{"compound": "BaCdHSb", "space_group": "P4/nmm", "method": "r2SCAN+rVV10", "lowest phonon frequency among zone-center optical and cell-doubling modes (dispersion-corrected r2SCAN) [cm⁻¹]": 31}
{"compound": "AgAu2RbSe2", "space_group": "C2/m", "system": "element: Rb", "method": "r2SCAN+rVV10", "lowest phonon frequency among zone-center optical and cell-doubling modes (dispersion-corrected r2SCAN) [cm⁻¹]": 23}